DFT results

| crystal | space group | system | theory | E_f [eV/atom] |
|---|---|---|---|---|
| Ag6SnO8S | I41/amd, No. 141 | - | r2SCAN | -0.77 |
| Ca3La3B5O15 | P63mc, No. 186 | - | r2SCAN | -3.27 |
| In3Hg8K3 | Immm, No. 71 | - | r²SCAN+rVV10 | -0.22 |
| Na2Te4O9 | P-1 | - | r2SCAN | -1.30 |
| PtBe7Zn8S16 | P1, No. 1 | - | r2SCAN | -0.95 |
| Ga3Ni2Sr3 | C2/m, No. 12 | - | r2SCAN | -0.39 |
| AgY4Te | Pnma, No. 62 | - | r²SCAN+rVV10 | -0.61 |
| ZnMg8Bi4O18 | P3, No. 143 | spin polarization neglected | r2SCAN | -2.01 |
| ZnAuCe | Pnma, No. 62 | - | r2SCAN | -0.68 |
| RuIn15As16 | I-43m | - | r²SCAN+rVV10 | -0.29 |
| CoB (cobalt monoboride) | Cmcm, No. 63 | spin polarization neglected | r2SCAN | -0.27 |
| ScAsO3 | R3m | - | r2SCAN | -2.52 |
| HfK4Te4 | P42/nmc, No. 137 | - | r²SCAN+rVV10 | -1.20 |
| Ga4CoLu2Ge2 | I4/mmm, No. 139 | - | r2SCAN | -0.53 |
| Li4OBr2 | I4/mmm | - | r²SCAN+D4 | -1.85 |
| TiScN2 | R-3m, No. 166 | - | r²SCAN+rVV10 | -2.15 |
| Sn4(CO3)Cl6·H2O | P21/m, No. 11 | - | r²SCAN+rVV10 | -1.25 |
| Lu3SbO7 | Cmcm, No. 63 | - | HSE06 | -3.02 |
| PaV3O6 | R3 | - | HSE06 | -2.98 |
| AgRhTe4 | P2/m | - | r²SCAN+rVV10 | -0.24 |
| Al40InSc23O96 | C222, No. 21 | - | r2SCAN | -3.46 |
| Pa3Sb4 | I-43d | - | r²SCAN+rVV10 | -0.65 |
| Ag2SiS3 | P21/c, No. 14 | - | HSE06 | -0.48 |
| Sc3TiN4 | Cmmm | - | r2SCAN | -2.12 |
| SnAgEr | P63mc, No. 186 | - | r2SCAN | -0.64 |
| Au5Pt4 | I4/mmm, No. 139 | - | r2SCAN | 0.06 |
| Sc6Sb5Te | C2/m, No. 12 | - | r²SCAN+rVV10 | -1.19 |
| GaGeTe | R-3m | - | optB88-vdW | -0.23 |
| PbPd6Te2 | I4mm, No. 107 | - | r2SCAN | -0.34 |
| Ga5Ta6 | P63/mmc, No. 194 | - | r2SCAN | -0.26 |
| NiSi3P4 | I-42m | - | r2SCAN | -0.29 |
| AlAg16B15Se32 | I-4, No. 82 | - | r2SCAN | -0.16 |